Cl replacing W at the (211) twin in C11b-structured WSi$_{2}$, 0.85 nm² per solute atom; r²SCAN (remark: not checked against measurements; the solute relaxes over 1 Å off that site); segregation energy from a substitutional site in bulk WSi2 (negative if bound) (most stable site) -2.35 eV